Simulation summary

GaAl2P3 (P3m1), under biaxial strain of -1.2% in the (0001) plane by GFN1-xTB (tight binding) -> volume 21.4 Å³ per atom
Nb5V2 (R-3m) by HSE06 -> density of states within about 0.2 eV of the Fermi level 1.169 states/eV per atom
ZnAl2B6 (P6/mmm) by LDA (remark: doubtful: it includes the strain energy of another functional's geometry) -> formation energy 0.05 eV per atom
Y2InAlS6 (R3) by optB88-vdW -> mean electron effective mass 0.61 electron masses
ordered Zn0.25Hg0.75Se (I-42m) by PET-MAD-S 1.6+D3(BJ) (machine-learned potential) -> lowest optical phonon at the zone centre (negative if imaginary) 20.42 cm⁻¹
Ba4Sb2O (I4mm), lattice fixed to that of Sr4Sb2O by HSE06 -> calculated band gap 0.76 eV
Pb2Sn2SSe3 (Pmm2) by HISS -> volume 27.8 Å³ per atom
Hf2Nb2CN3 (P4mm) by r2SCAN -> density 10.88 g/cm³, mean distance to the nearest neighbour 2.184 Å, lattice constant a 3.174 Å, lattice constant c 9.043 Å, mean distance from the Hf site to its 6 nearest neighbours 2.243 Å
TiMoS3Se (P3m1) by HSE06+D3(BJ) -> lowest optical phonon at the zone centre (negative if imaginary) 38.31 cm⁻¹
Sr3PbTe4 (P4/mmm) by SevenNet-0 (machine-learned potential) -> lowest optical phonon at the zone centre (negative if imaginary) 23.13 cm⁻¹
Nb5Zn (P-62m), lattice fixed to that of Zr5Zn by HSE06 -> calculated band gap 0.00 eV
ordered PbS0.8Te0.2 (R-3m), under biaxial strain of +2% in the (11-20) plane by r2SCAN -> energy relative to the unstrained cell 6.663 meV/atom, mean in-plane stress, positive in tension 1.839 GPa